First-principles data

According to vdW-DF2, a neutral Hf vacancy (site 2 of 2) in YHf3N4 [P63/mmc] (48-atom cell) has a DOS near EF (about ±0.4 eV) of 0.259 states/eV per atom.
At the r2SCAN+rVV10 level, ZrPd5As [P4/mmm, No. 123] shows a DOS near EF (about ±0.4 eV) of 0.348 states/eV per atom.
At the r2SCAN level, Ni replacing Pt in A15 Mo3Pt (1 out of 8) shows a DOS near EF (about ±0.4 eV) of 0.973 states/eV per atom.
According to rMS-RPBEl, Zr3Ni2Si4 [C2/m, No. 12] has a DOS near EF (about ±0.4 eV) of 0.391 states/eV per atom.
At the LDA level, Nb replacing Ti in TiGaAl [I4_1/amd, No. 141] (1 out of 8) shows a DOS near EF (about ±0.4 eV) of 0.470 states/eV per atom.
At the HSE06 level, Zn replacing In (10-fold site) in BaIr2In9 [P6/mmm, No. 191] (1 out of 18) shows a DOS near EF (about ±0.4 eV) of 0.178 states/eV per atom.
At the vdW-DF3-opt2 level, NbSi [P2_13, No. 198] shows a DOS near EF (about ±0.4 eV) of 0.518 states/eV per atom.
According to LDA (VWN), MgAgPdZn [Pmmm, No. 47] has a DOS near EF (about ±0.4 eV) of 0.349 states/eV per atom.
According to HISS, Ta4NbW11 [P-4m2, No. 115] has a DOS near EF (about ±0.4 eV) of 0.422 states/eV per atom.
According to r2SCAN+D3(BJ), LiSr2RuO6 [P21/c] has a DOS near EF (about ±0.4 eV) of 0.338 states/eV per atom, a near-EF spin polarization of 74.29 % and a largest single-site spin moment (m_max) of 0.615 Bohr magnetons.
According to SG4, Nb10Ga6C [P-31m, No. 162] has a DOS near EF (about ±0.4 eV) of 0.561 states/eV per atom.
At the r2SCAN level, Sn substituting for Si in HfNi2Si2 [I4/mmm] (1 in 10) shows a DOS near EF (about ±0.4 eV) of 0.524 states/eV per atom.